surface reaction CH<sub>3</sub>CH(CH<sub>3</sub>)OH* → CH<sub>3</sub>C(CH<sub>3</sub>)OH* + H* over Rh(111) in the presence of 1.9 adsorbed acac groups per nm², 1.57 nm² cell, acac: acetylacetonate by rev-vdW-DF2 (remark: this method missed its lab check on clean surfaces' barriers; the barrier may be too high, as the path starts above the reactants' lowest state; any barrier to entering the layer is left out) => TS energy vs. gas-phase reactant 0.04 eV
N<sub>2</sub>H<sub>4</sub>(ad) → 2 NH<sub>2</sub>(ad) on Mo(110) (N(CH<sub>3</sub>)<sub>2</sub> precoverage: 2.7 nm⁻²), 1.12 nm² cell by rev-vdW-DF2 (remark: this method missed its lab check on clean surfaces' barriers; any barrier to entering the layer is left out) => TS energy vs. gas-phase reactant -1.19 eV
the reaction CH3CH2OH* → CH2CH2OH* + H* on Ru(0001) precovered with 1.9 (MeCp) per nm², 1.59 nm² cell by rev-vdW-DF2 (remark: this method missed its lab check on clean surfaces' barriers; any barrier to entering the layer is left out) => TS energy vs. gas-phase reactant 0.17 eV
the reaction Ir(EtCp)(chd)* → Ir(cyclo[CH2CHCHCHCHCH])(EtCp)* + H* on Ir(111) precovered with 5.0 O per nm², 1.61 nm² cell, chd: 1,3-cyclohexadiene by RPBE//rev-vdW-DF2 (remark: any barrier to entering the layer is left out) => TS energy vs. gas-phase reactant 0.64 eV
dissociation of adsorbed SiHCl<sub>3</sub> into adsorbed SiCl<sub>3</sub> and H on the Ta-covered, Si-terminated TaSi<sub>2</sub>(10-12) surface (17.7 Ta nm⁻²), 1.53 nm² cell by rev-vdW-DF2 (remark: this method missed its lab check on clean surfaces' barriers; the layer has a lower arrangement that the search missed; the surface itself rearranges; the path may rise further; only an estimate, as no saddle converged) => TS energy vs. gas-phase reactant -0.65 eV
the reaction Al(Me-amd)I2* → AlI2* + Me-amd* on Al-terminated Ni2Al3(10-11), Me-amd: N,N'-dimethylacetamidinate by r2SCAN+rVV10//rev-vdW-DF2 (remark: the same calculation in rev-vdW-DF2 missed its lab check; only an estimate, as no saddle converged) => TS energy vs. gas-phase reactant -1.30 eV
the reaction Si3H8* → SiH3SiH2SiH2* + H* on Si-terminated NiSi2(111) precovered with 1.7 PF3 per nm², 1.15 nm² cell by RPBE//rev-vdW-DF2 (remark: only an estimate, as no saddle converged) => TS energy vs. gas-phase reactant 0.99 eV
reaction Ru(dmbd)(CO)3* → Ru(CO)3* + dmbd* on Al-terminated RuAl(100) precovered with 1.9 CH3CH(CH2)CH3 per nm², 1.61 nm² cell, dmbd: 2,3-dimethylbutadiene by r2SCAN+rVV10//rev-vdW-DF2 (remark: the same calculation in rev-vdW-DF2 missed its lab check on clean surfaces' barriers; any barrier to entering the layer is left out; DFT didn't follow the whole path) => TS energy vs. gas-phase reactant -1.00 eV
reaction Ni(CH2CHCH2)(Cp)* → Ni(CH2CHCH)(Cp)* + H* on Ni-terminated δ-Ni2Si(100) (axes b < a < c) precovered with 2.9 N(CH3)2 per nm², 1.05 nm² cell by optB88-vdW//rev-vdW-DF2 (remark: the same calculation in rev-vdW-DF2 missed its lab check on clean surfaces' barriers; the surface itself rearranges; the layer rearranges into a higher form than its reference, and a lower one may exist) => TS energy vs. gas-phase reactant -0.49 eV